r²SCAN+U, scaled to measurement run on Ga2YLaCa2O8 (space group Pmc2_1, orthorhombic) finished: photoluminescence (PL) emission energy of divalent manganese from r2SCAN with a Hubbard U correction = 2.05 eV
r2SCAN run on Mo6LaTe8 (space group R-3, rhombohedral) finished: enthalpy of formation = -0.51 eV per atom
r2SCAN run on CdHg2MgGe2Si2P8 (space group P-4, tetragonal) finished: decomposition energy (negative if stable) = 20 meV per atom
r2SCAN run on IrOsY(101) (space group Imma, orthorhombic) finished: WF = 2.89 eV
r2SCAN run on BeHgF4 (space group Pmn2_1, orthorhombic) finished: B0 = 64 GPa
r2SCAN run on Hf4CuSe4S4 (space group F-43m, cubic) finished: volume = 23.4 Å3/atom
r²SCAN+D4 run on As3Se4(11-2) (space group C2/m, monoclinic) finished: E_surf = 0.10 J/m^2
r2SCAN run on ZnNi2Ge (space group Fm-3m, cubic) finished: calculated band-gap energy = 0.00 eV